Formula; Space group; System; Theory; Electron affinity [eV]
ordered Mg0.5Zn0.5O; No. 129; (100) surface, 6.0 Å slab; DFT-LDA; 4.39
CrInO3; No. 148; (0001) surface, 9.4 Å slab; HISS; 2.47
NiCuSrF6; No. 5; (100) surface, 8.1 Å slab; HISS; 3.76
ordered In0.6Ga0.4P0.2Sb0.8; No. 160; (11-20) surface, 4.4 Å slab; DFT (PBEsol); 3.81
CdScCsCl6; No. 149; (11-20) surface, 10.0 Å slab; HSE06 hybrid DFT; 3.47
PdNa2Se2; No. 36; (100) surface, 7.4 Å slab; HSE06 hybrid DFT; 3.03
ordered Cd0.25Hg0.75Se0.5Te0.5; No. 160; (11-20) surface, 8.9 Å slab; BEEF-vdW; 4.62
chalcopyrite Ga0.5Al0.5As; -; (110) surface, 14.0 Å slab; HSE06 hybrid DFT; 4.13